DFT results

According to DFT (r2SCAN), triclinic PbAcAg2F8 (lead actinium silver fluoride) (P-1) has a NN Ag–F separation of 2.20 Å, a NN Ac–F separation of 2.48 Å and a NN Pb–F separation of 2.52 Å.